Simulation summary

LDA gives 2H-CuAlO2 (space group P63/mmc) a calculated minimum direct band gap of 2.597 eV.
GLLB-SC gives cubic CsPbCl3 a calculated minimum direct band gap of 3.341 eV.
PBEsol predicts that trigonal Mg3As2 has a calculated minimum direct band gap of 0.905 eV. Measurements on Mg3As2 (cubic, Ia-3) find a band gap of 2.6 eV.
PBE0 gives the yttrium lutetium oxide YLuO3 (space group I4/mcm) (lattice parameters set to LaLuO3 values) a calculated minimum direct band gap of 4.667 eV.
PBE gives Zr3Si3N8 (space group Pm) a calculated minimum direct band gap of 1.942 eV.
PBEsol gives the indium aluminum oxide InAlO3 (space group R3) a calculated minimum direct band gap of 2.740 eV.
r2SCAN+rVV10 gives B2NP (space group P-6m2) (at 3 gigapascals) a calculated minimum direct band gap of 0.545 eV.
PBEsol0 predicts that the indium aluminum phosphide InAl3P4 (space group P3m1) (ε_biax = +1% in the (11-20) plane) has a calculated minimum direct band gap of 3.014 eV.